First-principles data

- Hf3TiWC4 (space group Cm): r²SCAN shear modulus 157 GPa, Young's modulus 383 GPa
- BeMoO4 (space group I-4): HSE06 theoretical least direct gap 5.62 eV
- Mg2Ni2Ta2O9 (space group Pbcn), (110) facet: r2SCAN+U surface energy 1.27 J/m2
- TlV8Se14S2 (space group Pm): r²SCAN volume 25.9 Å³/atom
- UZnAsN (space group R-3m): r²SCAN density 9.23 g/cm³, energy above competing phases -6 meV/atom, cohesive energy 4.70 eV/atom
- CoNiPt4 (space group P3m1): r²SCAN formation energy -0.09 eV/atom
- Ca7LaCr7SiO32 (space group I222): r2SCAN+U theoretical band gap 0.47 eV
- CsIn4As3Se2 (space group P-4m2): G0W0 from r2SCAN (with r2SCAN's spin-orbit coupling added) theoretical least direct gap by G0W0 with spin-orbit coupling 1.07 eV, theoretical excess of the least direct gap over the band gap by G0W0 with spin-orbit coupling 0.00 eV
- Fe2RuAl2Si3 (space group P-1): HSE06 theoretical band gap 0.15 eV
- zinc-blende CdSe, (211) facet: r2SCAN+rVV10 surface energy 0.61 J/m2
- CuCo2O4H (space group P321), no spin: r2SCAN+U density 5.84 g/cm³
- Hf5N2 (space group C2/c), He interstitial: r²SCAN binding energy of one added He atom -2.81 eV, volume that one added He atom takes up 4.7 Å³, change of the cell's net moment with one He atom added 0.00 μB
- YPd6Sn (space group Fm-3m): r²SCAN shear modulus 59 GPa, Young's modulus 156 GPa
- In2AsP (space group I-42d), (101) surface: r²SCAN surface energy 0.85 J/m2
- Nb4O5N3 (space group Pmm2): r²SCAN shear modulus 56 GPa, Young's modulus 152 GPa
- CrB-type YSi, (010) facet: r2SCAN+rVV10 work function 2.48 eV
- Zr2Si2Te3Se4 (space group P-1): r2SCAN+rVV10 formation energy -0.86 eV/atom
- Bi2Sn5O13 (space group P-1), (10-1) facet: r2SCAN+rVV10 (remark: may be polar) surface energy 1.29 J/m2
- LuY3S6 (space group P21/m): r2SCAN+rVV10 magnetic moment 0.00 μB/atom
- Hf12Ga4Sn5B12 (space group P31m): r²SCAN density 10.53 g/cm³, energy above competing phases 60 meV/atom, cohesive energy 6.13 eV/atom, states at Fermi level 0.28 per eV per atom
- NaSi2N3 (space group Cmc21): r²SCAN density 3.18 g/cm³, energy above competing phases -132 meV/atom, cohesive energy 5.35 eV/atom
- Na2Co5O10 (space group P-1): r2SCAN+U+rVV10 volume 10.9 Å³/atom
- Rb2GdScO4 (space group P2/c): HSE06 theoretical band gap 4.79 eV
- Li4Ba6Mg2NF17 (space group Cmmm): HSE06 theoretical band gap 2.96 eV